First-principles data

The (20-25) surface of Mg2Ir3Si [R-3m] was studied in r²SCAN, where its γ_surf equals 1.84 J/m^2.

Ir substituting for Ge (Ir(Ge)) in alpha-Ga4GeO8 was studied in the study of a defect (r2SCAN, against HSE06's band edges), where its defect formation energy at mid-gap under the most favorable growth conditions equals 0.63 eV.

Ge2Se3 [R-3m] was studied in r2SCAN+rVV10, where its E_form equals -0.20 eV per atom.

tetragonal MoSrO4 was studied in HSE, where its computed band-gap energy equals 5.41 eV.

Within r2SCAN+rVV10, the (001) face of TiTe3 [P21/m] is found to have an E_vac − E_F of 4.83 eV.

The (010) face of TaHfB3 [Cmcm] (slab: large) was studied in RPBE, where its E_ads of OH (RPBE) equals -1.942 eV.

Within r²SCAN, PdSO4 [C2/c] is found to have an optical dielectric constant calculated with r2SCAN of 3.86.

Within r2SCAN+rVV10, against HSE06's band edges, Ga substituting for Ge (Ga(Ge)) in ordered GeSe0.25S0.75 [P-1] is found to have an energy separation between the deepest defect level and the nearest band edge of 0.55 eV, an acceptor ionization energy of 0.55 eV, a classical carrier capture barrier ΔE_b of 0.50 eV and an acceptor-related emission peak energy of 0.78 eV.

Li3SbS4 [Pmn21] was studied in HSE, where its cell volume per atom equals 21.9 Å³/atom.

Within r²SCAN, the (51-1) face of Nb5Ta6 [C2/m] is found to have a r2SCAN molecular adsorption energy of H2O of -0.72 eV.

Within r²SCAN, Cd in dilute solid solution in η-Hf3N2 is found to have a Cd solution enthalpy of 2.25 eV, a solution energy of Cd at the solubility limit of 2.25 eV and a misfit volume of Cd of 1.8 Å^3.

ZnBa2As2 [Ibam] was studied in r²SCAN, where its E_form equals -1.17 eV per atom.